First-principles data

When LiGd2Ge2Si (space group Pnnm, No. 58) is calculated with PBE+U, the lattice parameter a is 10.63 Å, the lattice constant b is 11.19 Å and the c is 4.244 Å.

We ran HSE06@PBE on HfSiO4 (space group P-3m1) (at 1 GPa) and found that its calculated band gap Eg is 5.43 eV. As measured, HfSiO4 (amorphous) at ambient pressure has a band gap of 6.0 eV.